First-principles data

When WVN (space group C2/m) is calculated with SevenNet-0 (machine-learned potential) (remark: without LO-TO splitting), the highest-frequency Γ mode without LO–TO splitting is 641 cm^-1.

When MgHg₃SSe₂Te (space group Cm) (-1.2% (100) biaxial strain) is calculated with SevenNet-l3i5+D3(BJ) (machine-learned potential) (remark: without LO-TO splitting), the highest-frequency Γ mode without LO–TO splitting is 330 cm^-1.

We ran PET-OMAD-S (machine-learned potential) on L10 AuCu (space group P4/mmm) (+2% uniaxial strain along [100], other dimensions held) (remark: without LO-TO splitting) and found that its highest-frequency Γ mode without LO–TO splitting is 188 cm^-1.

We ran r²SCAN on NiAuCu₂ (space group R3m) (remark: without LO-TO splitting) and found that its highest-frequency Γ mode without LO–TO splitting is 263 cm^-1.

When BaPt₂Zn₄ (space group I4/mmm) is calculated with HSE06 (remark: without LO-TO splitting), the highest-frequency Γ mode without LO–TO splitting is 208 cm^-1.

We ran r²SCAN on Cs2BaCd2O4 (space group C2/m) (remark: without LO-TO splitting) and found that its highest-frequency Γ mode without LO–TO splitting is 479 cm^-1.

We ran r²SCAN+D3(BJ) on carbon tetrafluoride phase II (remark: without LO-TO splitting) and found that its highest-frequency Γ mode without LO–TO splitting is 1290 cm^-1.

We ran PET-OMat-S (machine-learned potential) on MgVO₃ (space group Cmcm) (+1.6% (100) biaxial strain) (remark: without LO-TO splitting) and found that its highest-frequency Γ mode without LO–TO splitting is 924 cm^-1.